Simulation summary

Crystal; Space group; Case; Method; Remark; Equilibrium Ea for Al-vacancy-assisted diffusion from the ground-state site, Nb-rich [eV]; Equilibrium Ea for Al-vacancy-assisted diffusion from the ground-state site, Al-rich [eV]
NbAl3; I4/mmm; dissolved Re, rich limits set by the pure elements or spontaneous vacancies, ignoring other compounds; PBEsol on r2SCAN geometries; "the same calculation in r2SCAN missed its lab check; this route is in doubt"; 2.74; 5.57